We ran LDA on the (010) facet of Cs2AgNbS4 in Fddd (14.1 Å thick film) and found that its electron affinity χ is 2.94 eV.
When the (110) facet of Ni2AgCu5 in Pmm2 (4.2 Å thick film) is calculated with GAM (remark: doubtful: it includes the strain energy of another functional's geometry), the γ_surf is 1.22 J/m^2.